Calculated properties

HSE run on wurtzite AlN (space group P6₃mc), Hf–O defect pair (HfAl–ON), charge +1, spin 1/2, about C1 symmetry, nucleus: Al with 3 N at 1.89 to 1.90 Å and 1 O at 2.02 Å, 2.97 Å from the atom with the most spin (remark: the isotropic part lacks core polarization) finished: ²⁷Al Fermi contact coupling A_iso = 85.0 MHz, ²⁷Al anisotropic hyperfine constant b (A∥ = a + 2b) = 14.0 MHz
HSE run on α-Al2O3 (space group R-3c), La on Al's site next to Zr on Al's site, charge -1, spin 1, about C1 symmetry, nucleus: Al with 6 O at 1.85 to 2.01 Å, 3.47 Å from the atom with the most spin (remark: the isotropic part lacks core polarization) finished: ²⁷Al Fermi contact coupling A_iso = 8.47 MHz, ²⁷Al anisotropic hyperfine constant b (A∥ = a + 2b) = 0.63 MHz